DFT results

Within r2SCAN, neutral F in an interstitial position (F_i) in barium osmium iron oxide BaOsFeO6 (space group #149) (27-atom supercell) (remark: doubtful) is found to have a largest host-atom relaxation distance of 0.877 Å. Neutral Te on the Se site (Te_Se) in Sn4SeTe3 (space group #13) (32-atom supercell) was studied in r2SCAN (remark: doubtful: the cells may differ in a second way, such as a distortion that only some of them made, so their differences needn't come from the stated change), where its largest host-atom relaxation distance equals 0.198 Å. Within HSE06, the neutral F self-interstitial (F_i) in scandium indium fluoride Sc2InF7 (space group #65) (30-atom supercell) is found to have a largest host-atom relaxation distance of 1.190 Å. Within r2SCAN, the neutral As self-interstitial (As_i) in Sr2Cu4GeAs3 (space group #115) (30-atom supercell) is found to have a largest host-atom relaxation distance of 1.081 Å. Within r2SCAN, neutral H in an interstitial position (H_i) in yttrium scandium indium nitride YSc4InN6 (space group #164) (36-atom supercell) is found to have a largest host-atom relaxation distance of 0.136 Å. A neutral Ga interstitial in Mg6In2Ga (space group P-62m) (27-atom cell) was studied in r2SCAN, where its largest host-atom relaxation distance equals 0.600 Å. A neutral B vacancy in Mn3B2 (space group P4/mbm) (40-atom cell) was studied in r2SCAN, where its largest host-atom relaxation distance equals 0.070 Å. A neutral B interstitial in CaIn3 (space group P63/mmc) (24-atom cell) was studied in r2SCAN, where its largest host-atom relaxation distance equals 0.194 Å. Within r2SCAN, the neutral La self-interstitial (La_i) in lanthanum ruthenium cobalt boride LaRuCoB2 (space group #119) (25-atom supercell) is found to have a largest host-atom relaxation distance of 0.740 Å. Within r2SCAN, a neutral Ge interstitial in Ge3Si4 (space group R-3m) (42-atom cell) is found to have a largest host-atom relaxation distance of 1.423 Å. Within r2SCAN, neutral O in an interstitial position (O_i) in CaLa2SbN (space group #123) (30-atom supercell) is found to have a largest host-atom relaxation distance of 0.385 Å. The neutral Sc self-interstitial (Sc_i) in yttrium scandium indium nitride Y3Sc3In2N8 (space group #6) (32-atom supercell) was studied in r2SCAN, where its largest host-atom relaxation distance equals 0.750 Å. Within r2SCAN+D3(BJ), the neutral Ta self-interstitial (Ta_i) in TaBSe (space group #166) (24-atom supercell) is found to have a largest host-atom relaxation distance of 0.083 Å. Neutral H in an interstitial position (H_i) in In3AlP3Sb (space group #8) (32-atom supercell) was studied in r2SCAN, where its largest host-atom relaxation distance equals 0.782 Å. Neutral Ne in an interstitial position (Ne_i) in yttrium tin antimonide Y2Sn3Sb (space group #141) (24-atom supercell) was studied in r2SCAN, where its largest host-atom relaxation distance equals 1.376 Å. Neutral O in an interstitial position (O_i) in Ga7As5Sb2 (space group #1) (28-atom supercell) was studied in HSE06, where its largest host-atom relaxation distance equals 0.546 Å.